First-principles data

gas-phase dissociation GeCl3(acac) → GeCl3 + acac, acac: acetylacetonato | B2GP-PLYP-D3(BJ)//ωB97X-D3(BJ) (remark: not checked against measurements) | bond cleavage energy at 0 K 3.15 eV